| formula | system | method | Born effective charge Z* of Li (average) [e] | Born effective charge Z* of Hf (average) [e] | Born effective charge Z* of Zr (average) [e] | Born effective charge Z* of O (average) [e] |
|---|---|---|---|---|---|---|
| monoclinic (P21/c) Hf0.5Zr0.5O2 with Li on 6.25% of the cation sites and compensating vacancies on 4.69% of the O sites | stress-free, one quasi-random Hf15Zr15Li2O61 cell | r²SCAN+rVV10 | 1.15 | 5.07 | 5.17 | -2.56 |